DFT results

| Compound | Symmetry | System | Method | Remark | Result |
|---|---|---|---|---|---|
| Mg₄Pd₅Bi | P4/mmm | - | DFT-PBEsol | - | elastic constant C33 150.8 GPa; elastic constant C44 49.23 GPa; Hill-averaged Poisson ratio 0.376 |
| SrBi₂O₆ | P6₃/mcm | point defect V_Bi⁰, vs. pure elements, 36 atoms/cell | optB86b-vdW | doubtful: it includes the strain energy of another functional's geometry | ΔE_f 10.70 eV |
| ordered Hg₀.₄Zn₀.₆Se₀.₂S₀.₆Te₀.₂ | Pm | - | revPBE0 | doubtful: it includes the strain energy of another functional's geometry | E_mix (ref. Hg₂Zn₃Se₄Te and Hg₂Zn₃S₄Te, both R3m) -0.767 meV per atom |
| Ag₂Cu₂TeO₆ | - | (010)-oriented film, roughly 9 angstroms thick, using the ordered phase's crystallographic axes, outermost copper atoms replaced by zinc | hybrid DFT (HSE06) | - | valence band maximum below the vacuum level 5.63 eV |
| RuIrO₄ | Cmmm | - | DFT (r2SCAN) | - | length of lattice vector a 6.350 Å; lattice parameter b 6.360 Å; c lattice constant 3.148 Å |
| Ca2Au10AlGa | P-4m2 | - | PET-OMAD-S (machine-learned potential) | - | formation enthalpy -0.46 eV atom⁻¹ |
| Pt₅Cu₃ | R3̄m | - | rMS-RPBEl | - | density of states N(E) averaged over approximately E_F ± 0.4 eV 0.776 states/eV per atom |
| ordered Mg₀.₅Zn₀.₅S₀.₇₅Se₀.₂₅ | Pm | - | DD-r²SCANH | - | calculated largest gap near E_F 4.115 eV; calculated ε(lowest unoccupied) − ε(highest occupied) 4.115 eV |
| In3GaS4 | P2/m | As substituting for S (site 1 of 4), 1 in 16 | PET-MAD-S 1.6 (machine-learned potential) | - | energy of substitution 1.71 eV |
| La₆Al₂O | Fm3̄m | point defect Laᵢ⁰, vs. pure elements, 36 atoms/cell | hybrid DFT (HSE06) | doubtful: it includes the strain energy of another functional's geometry | ΔE_f 1.86 eV |
| MgHf₄In₅ | P4/mmm | - | DFT (r2SCAN) | - | length of lattice vector a 3.108 Å; c lattice constant 22.28 Å; mass per unit volume 10.12 g/cc; nearest-neighbor distance averaged over all atoms 3.107 Å; minimum atomic pair distance r_min 3.104 Å |
| TiRhPdCu | Pmmm | - | SOGGA11 | - | density of states N(E) averaged over approximately E_F ± 0.4 eV 0.408 states/eV per atom |
| plutonium | Fddd | (100)-oriented surface, thickness t = 9.6 Å | DFT-PBEsol | - | work function Φ 3.24 eV |
| La₂Pd₆B | R3̄m | point defect C_B, sublattice concentration 1/4 | DFT (r2SCAN) | - | density of states N(E) averaged over approximately E_F ± 0.4 eV 0.314 states/eV per atom |
| Hf₄Bi₇Sb | I4̄2m | - | hybrid DFT (HSE06) | - | V/N 26.4 Å³/atom |
| Rb₄AuBr₃ | Cmmm | point defect V_Br⁰ (site 1 of 2), vs. pure elements, 32 atoms/cell | hybrid DFT (HSE06) | - | ΔE_f 4.19 eV |
| Cd3HgSe2Te2 | Pm | P substituting for Se (next to 3 Cd and 1 Hg), 1 in 8 | PBEsol+D3(BJ) | doubtful: it includes the strain energy of another functional's geometry | energy of substitution 1.62 eV |
| VPtB | Cmcm | (001)-oriented surface, thickness t = 7.3 Å | SevenNet-0 (machine-learned potential) | - | surface energy per unit area 2.47 J m-2 |
| CeTiGe | I4/mmm | - | DFT (r2SCAN) | - | density of states N(E) averaged over approximately E_F ± 0.2 eV 0.628 states/eV per atom; spin polarization near the Fermi level 72.73 %; highest spin moment of any atom 1.157 Bohr magnetons |
| Sr₄Sb₂N | I4/mmm | - | DFT (r2SCAN) | - | density of states N(E) averaged over approximately E_F ± 0.2 eV 0.611 states/eV per atom |
| L12 Pt3In | Pm-3m | Hg substituting for In, 1 in 8 | DFT (r2SCAN) | - | length of lattice vector a 4.017 Å; doped-site bond distance d_avg, averaged over the 12 nearest neighbours 2.859 Å; relative variation of the volume per atom 0.160 % |
| PdNiSn₄ | P2₁/c | (010)-oriented surface, thickness t = 7.0 Å | DFT-PBEsol | doubtful: the cells may differ in a second way, such as a distortion that only some of them made, so their differences needn't come from the stated change | surface energy per unit area 0.69 J m-2 |
| ordered SnHf₀.₅Zr₀.₅S₃ | Pmc2₁ | - | DFT (r2SCAN) | - | hole effective mass (harmonic mean over directions) 0.682 m0; E_mix (ref. SnZrS₃ and SnHfS₃, both Pnma) 0.299 meV per atom |
| KRh₂P₂ | I4/mmm | (101)-oriented surface, thickness t = 7.4 Å | DFT (LDA) | doubtful: it includes the strain energy of another functional's geometry | surface energy per unit area 1.24 J m-2 |